DFT results

| Formula | Symmetry | System | Theory | Result |
|---|---|---|---|---|
| hexagonal perovskite Ba<sub>5</sub>Nb<sub>4</sub>O<sub>15</sub> | - | point defect Sc<sub>Ba</sub> (site 3 of 3), 1 in 5 | MACE-MPA-0 (machine-learned potential) | energy of substitution -0.21 eV |
| orthorhombic Ge<sub>2</sub>LaLi | #62 | - | mBEEF | DOS within ~0.4 eV of E<sub>F</sub> 0.255 states/eV per atom |